HfTiNbN₃ (Imm2, no. 44), neutral point defect Nb_Ti, calculated in a cell of 30 atoms by PBEsol -> average outward displacement of the defect's nearest neighbors 0.052 Å, maximum atomic displacement in the host lattice 0.066 Å
Sn2GeSi (P-4m2), neutral Si-on-Ge antisite, under +0.5% of biaxial strain in the (001) plane, 32-atom cell by PBEsol -> average outward displacement of the defect's nearest neighbors -0.034 Å, maximum atomic displacement in the host lattice 0.034 Å
NaSrAs (P6̄2m, no. 189), neutral point defect V_Na, calculated in a cell of 27 atoms by PBEsol -> average outward displacement of the defect's nearest neighbors -0.038 Å, maximum atomic displacement in the host lattice 0.171 Å
Ga₃Al₃PSb₅ (P3m1, no. 156), neutral point defect V_Al (site 2 of 3), calculated in a cell of 36 atoms by LDA -> average outward displacement of the defect's nearest neighbors -0.400 Å, maximum atomic displacement in the host lattice 0.404 Å
zirconium(IV) oxide (ZrO₂) (C2/m, no. 12), neutral point defect V_O (site 4 of 4), calculated in a cell of 36 atoms by PBEsol -> average outward displacement of the defect's nearest neighbors 0.003 Å, maximum atomic displacement in the host lattice 0.092 Å
LiH₂N (C2, no. 5), neutral point defect V_H (site 1 of 2), calculated in a cell of 32 atoms by PBE -> average outward displacement of the defect's nearest neighbors 0.051 Å, maximum atomic displacement in the host lattice 0.446 Å
HfTiS4 (P-3m1), neutral Ti-on-Hf antisite, 24-atom cell by PBE+D3(BJ) -> average outward displacement of the defect's nearest neighbors -0.075 Å, maximum atomic displacement in the host lattice 0.075 Å
GeSi9C2 (Pm), neutral Ge-on-C antisite (site 2 of 2), 24-atom cell by PBEsol -> average outward displacement of the defect's nearest neighbors 0.299 Å, maximum atomic displacement in the host lattice 0.330 Å
ordered Ta₀.₅Nb₀.₅N (P6̄m2, no. 187), neutral point defect V_Nb, calculated in a cell of 36 atoms by LDA -> average outward displacement of the defect's nearest neighbors 0.104 Å, maximum atomic displacement in the host lattice 0.155 Å
ordered Ga₀.₅Al₀.₅P (P3m1, no. 156), neutral point defect V_P (site 6 of 6), calculated in a cell of 36 atoms by PBEsol -> average outward displacement of the defect's nearest neighbors -0.224 Å, maximum atomic displacement in the host lattice 0.306 Å
LaSi2NbO8 (I-4m2), neutral Nb-on-Si antisite (site 1 of 2), 36-atom cell by PBE -> average outward displacement of the defect's nearest neighbors 0.168 Å, maximum atomic displacement in the host lattice 0.170 Å
Ti₄MoN₅ (C2/m, no. 12), neutral point defect V_Ti (site 1 of 2), calculated in a cell of 30 atoms by r2SCAN -> average outward displacement of the defect's nearest neighbors 0.076 Å, maximum atomic displacement in the host lattice 0.217 Å
YMo₄N₅ (P4/mmm, no. 123), neutral point defect V_N (4-fold site), calculated in a cell of 30 atoms by PBEsol -> average outward displacement of the defect's nearest neighbors -0.128 Å, maximum atomic displacement in the host lattice 0.256 Å
ordered Ta₀.₅Nb₀.₅P (Imm2, no. 44), neutral point defect V_Nb, calculated in a cell of 36 atoms by PBE -> average outward displacement of the defect's nearest neighbors -0.028 Å, maximum atomic displacement in the host lattice 0.072 Å
CuCrOS (Pm, no. 6), neutral point defect V_Cr (6-fold site), calculated in a cell of 32 atoms by PBEsol -> average outward displacement of the defect's nearest neighbors 0.170 Å, maximum atomic displacement in the host lattice 0.415 Å
CsK3Cl4 (Pm-3m), neutral K vacancy, 32-atom cell by PBE -> average outward displacement of the defect's nearest neighbors 0.220 Å, maximum atomic displacement in the host lattice 0.225 Å
PdPtSTe (Pmm2), neutral Te vacancy, 32-atom cell by PBEsol -> average outward displacement of the defect's nearest neighbors -0.051 Å, maximum atomic displacement in the host lattice 0.177 Å
AlB2-type ThAl₂, neutral point defect V_Al, calculated in a cell of 36 atoms by r2SCAN -> average outward displacement of the defect's nearest neighbors -0.150 Å, maximum atomic displacement in the host lattice 0.150 Å
In₂GaSb₃ (P3m1, no. 156), neutral point defect V_Sb (next to 3 Ga and 1 In), calculated in a cell of 24 atoms by r2SCAN -> average outward displacement of the defect's nearest neighbors -0.124 Å, maximum atomic displacement in the host lattice 0.940 Å
InGa2AlO6 (R3), neutral Al-on-Ga antisite (site 2 of 2), 40-atom cell by PBEsol -> average outward displacement of the defect's nearest neighbors -0.053 Å, maximum atomic displacement in the host lattice 0.063 Å
ordered Al₀.₅Ga₀.₅As (Cm, no. 8), neutral point defect V_Al (site 2 of 2), calculated in a cell of 32 atoms by LDA -> average outward displacement of the defect's nearest neighbors -0.229 Å, maximum atomic displacement in the host lattice 0.287 Å
ordered In₀.₅Al₀.₅Sb (P4̄m2, no. 115), neutral point defect In_Al, calculated in a cell of 32 atoms by LDA -> average outward displacement of the defect's nearest neighbors 0.115 Å, maximum atomic displacement in the host lattice 0.115 Å
spinel magnesium gallium oxide (Fd3̄m, no. 227), neutral point defect Mg_Ga, calculated in a cell of 28 atoms by PBE -> average outward displacement of the defect's nearest neighbors 0.060 Å, maximum atomic displacement in the host lattice 0.073 Å
Hf₄C₃N (R3̄m, no. 166), neutral point defect V_N, calculated in a cell of 32 atoms by PBE -> average outward displacement of the defect's nearest neighbors 0.042 Å, maximum atomic displacement in the host lattice 0.046 Å
Ba₂ScTaO₆ (Pmm2, no. 25), neutral point defect V_O (site 4 of 5), calculated in a cell of 30 atoms by PBE -> average outward displacement of the defect's nearest neighbors 0.130 Å, maximum atomic displacement in the host lattice 0.168 Å
SrAl₄ (I4/mmm, no. 139), neutral point defect V_Sr, calculated in a cell of 25 atoms by r2SCAN -> average outward displacement of the defect's nearest neighbors -0.020 Å, maximum atomic displacement in the host lattice 0.057 Å
Rh₅PtB₆ (R32, no. 155), neutral point defect V_Rh (site 2 of 2), calculated in a cell of 24 atoms by PBEsol -> average outward displacement of the defect's nearest neighbors 0.038 Å, maximum atomic displacement in the host lattice 0.090 Å
ordered Hf₀.₅Zr₀.₅O₂ (P4̄m2, no. 115), neutral point defect V_Zr, calculated in a cell of 24 atoms by PBEsol -> average outward displacement of the defect's nearest neighbors 0.057 Å, maximum atomic displacement in the host lattice 0.283 Å
BiSbSeTe₂ (R3m, no. 160), neutral point defect Bi_Sb, +2.4% biaxial strain in the (0001) plane, 35-atom supercell by PBE+D3(BJ) -> average outward displacement of the defect's nearest neighbors 0.048 Å, maximum atomic displacement in the host lattice 0.078 Å
TiSnS4 (P2/m), neutral S-on-Sn antisite, 24-atom cell by PBE+D3(BJ) -> average outward displacement of the defect's nearest neighbors -0.092 Å, maximum atomic displacement in the host lattice 0.211 Å
WTaS₄ (P6̄m2, no. 187), neutral point defect Ta_W, calculated in a cell of 24 atoms by PBE+D3(BJ) -> average outward displacement of the defect's nearest neighbors 0.026 Å, maximum atomic displacement in the host lattice 0.028 Å
CuAlSSe (Cm), neutral S-on-Se antisite, under -2.25% of biaxial strain in the (11-20) plane (on the ordered crystal's own axes), 36-atom cell by PBE -> average outward displacement of the defect's nearest neighbors -0.037 Å, maximum atomic displacement in the host lattice 0.070 Å